monoclinic Ta2Pt3S2Se8 in C2/m; MS0; average DOS within approximately ±0.4 eV of the Fermi level 0.287 states/eV per atom
tetragonal Pu3Si2 (plutonium silicide) in P4/mbm; PBEsol; average DOS within approximately ±0.4 eV of the Fermi level 3.042 states/eV per atom; spin polarisation of the electronic states near the Fermi level 75.54 %; maximum site-projected spin moment 4.912 μB
monoclinic Y-Pd-Cu compound YPd6Cu6 in C2/m; PBEsol; average DOS within approximately ±0.4 eV of the Fermi level 0.339 states/eV per atom
TiCoCuAl in F-43m; TASK; average DOS within approximately ±0.4 eV of the Fermi level 0.687 states/eV per atom
Y8Sb3PTe4 in R-3m, neutral Y vacancy (next to 3 Sb and 3 Te), 32-atom cell; PBEsol; average DOS within approximately ±0.4 eV of the Fermi level 0.332 states/eV per atom
tetragonal Sr2Cu4GeP3 in P-4m2, arsenic substituting for phosphorus (4-fold site), 1 out of 12; MS-B86bl; average DOS within approximately ±0.4 eV of the Fermi level 0.296 states/eV per atom
monoclinic La-Pd-Zn-Ga compound LaPd4Zn7Ga in Cm, long dopant–dopant distance; r2SCAN (remark: doubtful: the cells may differ in a second way, such as a distortion that only some of them made, so their differences needn't come from the stated change); average DOS within approximately ±0.4 eV of the Fermi level 0.441 states/eV per atom
TaRh2 in P63/mmc; optPBE-vdW; average DOS within approximately ±0.4 eV of the Fermi level 0.770 states/eV per atom
Zr4ZnGaC2 in P-6m2; MS-B86bl; average DOS within approximately ±0.4 eV of the Fermi level 0.562 states/eV per atom
trigonal BaYCu2Ge2 (barium yttrium copper germanide) in P-3m1; SG4; average DOS within approximately ±0.4 eV of the Fermi level 0.409 states/eV per atom
trigonal Co-Ni-Cu compound Co4NiCu in P3m1; r2SCAN; average DOS within approximately ±0.4 eV of the Fermi level 0.706 states/eV per atom; spin polarisation of the electronic states near the Fermi level -61.80 %; maximum site-projected spin moment 1.889 μB
MgNi2P2 in I4/mmm, Al substituting for Ni, 1 in 10; LDA; average DOS within approximately ±0.4 eV of the Fermi level 0.335 states/eV per atom
tetragonal Ca-Mg-In compound CaMgIn in I4/mmm, neutral vacancy on the indium sublattice, supercell of 30 atoms; HSE06; average DOS within approximately ±0.4 eV of the Fermi level 0.507 states/eV per atom
Hf3S4Te2 in P3m1; MS-B86bl; average DOS within approximately ±0.4 eV of the Fermi level 0.210 states/eV per atom
orthorhombic iron monoboride in Cmcm, lithium substituting for iron, 1 out of 12; HSE06; average DOS within approximately ±0.4 eV of the Fermi level 0.243 states/eV per atom; spin polarisation of the electronic states near the Fermi level -4.29 %; total spin moment per cell 27.96 μB; maximum site-projected spin moment 2.890 μB
orthorhombic copper germanium selenide, titanium substituting for copper, 1 out of 10; BEEF-vdW; average DOS within approximately ±0.4 eV of the Fermi level 0.252 states/eV per atom; spin polarisation of the electronic states near the Fermi level 23.02 %; total spin moment per cell 1.477 μB; maximum site-projected spin moment 1.041 μB
triclinic Ag-In-Pb compound Ag2In9Pb in P1, intermediate defect pair; HSE06; average DOS within approximately ±0.4 eV of the Fermi level 0.386 states/eV per atom
tetragonal V-Mo compound VMo2 in I4/mmm, neutral hydrogen interstitial, supercell of 27 atoms; HSE06; average DOS within approximately ±0.4 eV of the Fermi level 0.390 states/eV per atom
trigonal Mg-La-Ni-Ga compound MgLaNi2Ga2 in P-3m1, neutral vacancy on the magnesium sublattice, supercell of 24 atoms; PBEsol; average DOS within approximately ±0.4 eV of the Fermi level 0.667 states/eV per atom
rhombohedral ordered Sn0.25Ge0.75 in R3m, neutral germanium on the tin site (site 1 of 2), supercell of 32 atoms; HSE06; average DOS within approximately ±0.4 eV of the Fermi level 0.043 states/eV per atom
ScFe4Ga4Al4 in I4/mmm; LDA; average DOS within approximately ±0.4 eV of the Fermi level 0.625 states/eV per atom; spin polarisation of the electronic states near the Fermi level -21.23 %; maximum site-projected spin moment 1.231 μB
monoclinic Zr8N3O2 in C2/m; vdW-DF3-opt2; average DOS within approximately ±0.4 eV of the Fermi level 0.534 states/eV per atom
Zr2Pt3PdSi4 in P-4m2, neutral Pd interstitial, 40-atom cell; r²SCAN+rVV10; average DOS within approximately ±0.4 eV of the Fermi level 0.382 states/eV per atom
CaPd2Sb in Pnma, Ta substituting for Ca, 1 in 8; OFR2; average DOS within approximately ±0.4 eV of the Fermi level 0.348 states/eV per atom